Task: estimate the MACE-MPA-0 (machine-learned potential) result for V2Mn3Au (P63/mmc).
Answer: shear modulus (Hill average) 23.02 GPa, Young's modulus (Hill average) 65.97 GPa, elastic constant C11 208.4 GPa, elastic constant C12 168.6 GPa, elastic constant C13 119.9 GPa and elastic constant C33 236.2 GPa